Formula  Space group  Theory  Remark  Result
ZrC (100) covered by Ir (111)  -  r2SCAN+rVV10  -  ideal work of separation 3.69 J/m2; minimum interfacial distance 2.10 Å; work function difference (film minus the substrate) 1.48 eV
R-3m NaInSe2(10-11) on I4/mmm Sm2O2Te(101)  -  r2SCAN+rVV10 with HSE06 band edges  4f levels left out  valence-band offset (film minus the substrate) -1.47 eV; conduction-band offset (film minus the substrate) -1.71 eV
monoclinic TiTe3  P2_1/m  r2SCAN+rVV10  -  formation energy per atom -0.58 eV per atom
F-43m GaP(111)B on R-3m Bi2Te2Se(0001), fit 2  -  r2SCAN+rVV10 with HSE06 band edges  -  valence-band offset (film minus the substrate) 0.821 eV; conduction-band offset (film minus the substrate) 2.74 eV
2D heterostructure WSi2N4/WSe2  -  HSE06 with r2SCAN's spin-orbit shift  -  theoretical bandgap of the bottom layer 1.72 eV; theoretical bandgap of the top layer 2.73 eV
P-6m2 WN(0001) on R-3m Bi2Te3(0001)  -  r2SCAN+rVV10  this method failed a lab check: work of separation  ideal work of separation 1.65 J/m2
Si (100) covered by NaScO2 (0001), lattice match 2  -  r2SCAN+rVV10  -  ideal work of separation 0.415 J/m2; minimum interfacial distance 2.94 Å; interface dipole Δ -2.57 eV
MgSe (100)/cubic CdS (100)  -  r2SCAN+rVV10 with HSE06 band edges  -  valence-band offset (film minus the substrate) 0.492 eV; conduction-band offset (film minus the substrate) 0.919 eV
Sr2NI (0001) covered by CdBr2 (0001) [4H polytype]  -  r2SCAN+rVV10  -  ideal work of separation 0.136 J/m2; minimum interfacial distance 3.94 Å; interface dipole Δ 0.0872 eV
P-3m1 Nd2O3(01-11) on P-3m1 La2O3(01-11)  -  r2SCAN+rVV10  -  ideal work of separation 2.08 J/m2; minimum interfacial distance 2.32 Å; interface dipole Δ 0.151 eV
NaBr (110)/Tb2O2Te (103)  -  r2SCAN+rVV10 with HSE06 band edges  4f levels left out  valence-band offset (film minus the substrate) -3.08 eV; conduction-band offset (film minus the substrate) 0.496 eV
tetragonal CoZn3  I4/mmm  r2SCAN  -  largest site-resolved magnetic moment 1.28 Bohr magnetons; magnetisation μ0M 0.24 T; magnitude of the spin polarization at the Fermi level 53 %; FM stabilisation energy against the most favourable competing order 10 meV per magnetic atom
junction between ZnSe and ZnTe0.3125S0.6875 grown on Zn0.25Mg0.75S(001)  -  HSE06+SOC  -  conduction-band offset (second layer minus the first layer) 0.0691 eV; valence-band offset (first layer minus the second layer) -0.351 eV; theoretical bandgap of the first layer 2.33 eV; theoretical bandgap of the second layer 2.05 eV
V2Se9 (110)/ZnSe (110)  -  r2SCAN+rVV10 with HSE06 band edges  -  valence-band offset (film minus the substrate) 0.0665 eV; conduction-band offset (film minus the substrate) -0.741 eV
junction between In0.25Al0.1875Ga0.5625As and Ga0.125Al0.875As grown on GaAs(001)  -  HSE06+SOC  -  conduction-band offset (second layer minus the first layer) 0.206 eV; valence-band offset (first layer minus the second layer) 0.495 eV; theoretical bandgap of the first layer 1.26 eV; theoretical bandgap of the second layer 1.96 eV
1L-α-In2Se3 (octahedral In down) in contact with PtTe  -  r2SCAN+rVV10  -  unrelaxed interfacial cleavage energy 0.372 J/m2; interface distance d 3.09 Å; contact work function 4.77 eV; vacuum level shift on adding the 2D layer -0.844 eV
monoclinic Sr3Al2P4  C2/c  r2SCAN+rVV10  -  average volume per atom 24.7 Å^3/atom
Cu3TaSe4 (110)/K2Te (110)  -  r2SCAN+rVV10 with HSE06 band edges  -  valence-band offset (film minus the substrate) -0.0632 eV; conduction-band offset (film minus the substrate) -0.450 eV
TiN (001)–Ti-terminated 312 MAX-type Ti3SiC2 (0001) interface  -  r2SCAN+rVV10  -  ideal work of separation 2.88 J/m2; work of adhesion Wad (at most 2γ_metal) 2.88 J/m2; equilibrium wetting angle θeq 51.9 deg; interface spacing 2.15 Å
Pm-3n Nb3Pt(110) on I41/amd TiO2(101)  -  r2SCAN+rVV10  -  minimum interfacial distance 2.01 Å; interface dipole Δ -0.997 eV
SrAg5 (0001) covered by AuSn4 (001)  -  r2SCAN+rVV10  -  ideal work of separation 1.47 J/m2; minimum interfacial distance 2.67 Å; work function difference (film minus the substrate) 0.134 eV
Ar (110)/t-HfO2 (100), lattice match 3  -  r2SCAN+rVV10 with HSE06 band edges  -  valence-band offset (film minus the substrate) -4.63 eV; conduction-band offset (film minus the substrate) -0.523 eV
β-Al0.75In0.25GaO3/β-Al0.5Ga1.5O3 on β-Al0.75In0.25GaO3(010)  -  a dielectric-dependent hybrid+SOC  -  conduction-band offset (second layer minus the first layer) -0.0474 eV; theoretical bandgap of the first layer 5.55 eV; theoretical bandgap of the second layer 5.45 eV
SrF2 (110) covered by PdSe2 (001)  -  r2SCAN+rVV10  -  ideal work of separation 0.317 J/m2; minimum interfacial distance 2.86 Å; interface dipole Δ 0.506 eV
P42/mnm IrO2(110) on C2/m Lu2Si2O7(110)  -  r2SCAN+rVV10  -  minimum interfacial distance 1.98 Å; interface dipole Δ 0.0389 eV
Pb (110)/CuBr (110) stack  -  r2SCAN+rVV10 with HSE06 band edges  this method failed a lab check: a barrier's change between two metals on one substrate  Schottky barrier to the conduction band 1.27 eV; Schottky barrier to the valence band 0.920 eV
TaN/Cd2SeTe (001) interface  -  r2SCAN with HSE06 band edges  this method failed a lab check: a barrier's change between two contacts on one III–V crystal; this method failed a lab check: a barrier's change between two nitrides or other such compounds on Si or Ge  Schottky barrier to the conduction band 0.0168 eV; Schottky barrier to the valence band 1.08 eV
ZnSiAs2 (110)/BaHI (001)  -  r2SCAN+rVV10 with HSE06 band edges  -  valence-band offset (film minus the substrate) 0.745 eV; conduction-band offset (film minus the substrate) -1.05 eV
NiB (010)/SrSe (100) stack  -  r2SCAN+rVV10 with HSE06 band edges  this method failed a lab check: a barrier's change between two metals on one substrate  Schottky barrier to the conduction band 1.42 eV; Schottky barrier to the valence band 1.52 eV
Pnnm CaBr2(110) on Cmcm Gd3NbO7(111)  -  r2SCAN+rVV10  -  ideal work of separation 1.16 J/m2; minimum interfacial distance 2.17 Å; interface dipole Δ 3.68 eV
RbLaO2 (0001)/CaF2 (111)  -  r2SCAN+rVV10 with HSE06 band edges  -  valence-band offset (film minus the substrate) 7.05 eV; conduction-band offset (film minus the substrate) 2.30 eV
1L-HfS2 in contact with Zr (0001)  -  r2SCAN+rVV10  the sheet didn't stay whole  unrelaxed interfacial cleavage energy 2.65 J/m2; interface distance d 2.01 Å; contact work function 4.38 eV; vacuum level shift on adding the 2D layer 0.611 eV